Calculated properties

Task: estimate the GGA-PBEsol result for CaMoB4 [P6/mmm] (remark: doubtful: two programs disagree under PBEsol).
Answer: phonon-limited basal-plane resistivity at 300 K 10.54 μΩ cm, phonon-limited electrical resistivity ρc at 300 K 38.26 μΩ cm and electron-phonon coupling strength λ 0.353

Task: estimate the HSE12s result for B3N2P [Imm2] ((100) plane strained biaxially by -0.5%).
Answer: computed direct gap Eg,dir 1.669 eV

Task: estimate the HSE06 hybrid DFT result for ordered Ti0.5Zr0.5B2 [P6/mmm].
Answer: density of states within about 0.2 eV of the Fermi energy 0.105 states/eV per atom

Q: What does GGA-PBEsol give for Rh2CdCu3 [Cmmm] (at the lattice parameters of Rh2CdZn3)?
A: The softest optical mode frequency at q = 0 (negative if unstable) is 78.47 1/cm.

Task: estimate the DFT-LDA result for GeH [R-3m] (remark: doubtful: it relaxed to a cell whose proportions differ from the given one's by over 8%).
Answer: cell volume per atom 14.1 Å³ per atom

Q: What does r²SCAN+rVV10+SOC give for Hf4NbMoC6 [C2/m]?
A: The cell volume per atom is 11.8 Å³ per atom.

Task: estimate the LC-ωPBE result for ordered FrTlI1.5Br0.5 [Pm] (under uniaxial strain of +2% in the [001] direction, other dimensions fixed).
Answer: computed energy band gap 8.34 eV

Task: estimate the v2-sregTM result for VZn2Al [C2/m].
Answer: density of states within about 0.4 eV of the Fermi energy 0.368 states/eV per atom

Task: estimate the r2SCAN meta-GGA result for Ca3WO6 [C2/m] (remark: doubtful).
Answer: CBM effective mass 1.19 m₀

Q: What does rVV10 give for HfV2S4Se2 [P-3m1] (on the lattice of TiV2S4Se2)?
A: The computed energy band gap is 0.00 eV.

Task: estimate the r2SCAN meta-GGA result for Na2TiSe3 [Imm2].
Answer: softest optical mode frequency at q = 0 (negative if unstable) 39.24 1/cm, average ε∞ 4.154 and directionally averaged long-wavelength refractive index 2.038

Task: estimate the GGA-PBEsol result for KCdSbBr3Cl3 [P1] (remark: doubtful).
Answer: CBM effective mass 0.94 m₀